Simulation summary

[PBEsol] SrHSeBr [P63mc]: minimum optical phonon frequency ω_min at the Γ point (imaginary modes negative) = 37.46 cm⁻¹
[PET-OMat-S (machine-learned potential)] Ir7Pt [Fmm2]: Hill-averaged shear modulus GH = 97.95 GPa, E_VRH = 266.7 GPa, ν_VRH = 0.361, vL (polycrystal) = 4.558 km/s, isotropic aggregate VS = 2.123 km/s, Debye temperature derived from elastic moduli = 290.4 K
[r2SCAN+D3(BJ)] C7H5NS5 [P-1], -1% uniaxial strain parallel to [100]: longest center-to-vertex distance in the S coordination polyhedron = 1.701 Å, mean lateral strain ε_lat = 0.232 %
[LDA] Tl2LiAlH6 [Fm-3m]: V/N = 11.3 Å³/atom